DFT results

| Crystal | Theory | Electron Frohlich coupling | Electron polaron binding [meV] | Electron polaron mass [m_e] | Hole Frohlich coupling | Mean longitudinal polar phonon [meV] |
|---|---|---|---|---|---|---|
| cubic yttrium oxide | DFT-r2SCAN | 1.93 | 145 | 0.81 | 5.88 | 73 |